DFT results

According to MS1, TiNiC (space group P-62m) has a mean atomic volume of 9.7 A^3/atom.